Calculated properties

## zinc blende indium antimonide (F-43m)
DFT-PBE results
remark: doubtful
Vickers hardness (empirical estimate): 2.745 GPa
longitudinal speed of sound in a polycrystal: 3.365 km/s
transverse speed of sound in a polycrystal: 1.839 km/s
elastic Debye temperature: 184.0 K
observed: Knoop hardness = 2.19 GPa (zincblende, 300 K), longitudinal speed of sound = 3.4 km/s, transverse speed of sound = 1.91 km/s (293 K), Debye temperature = 202 K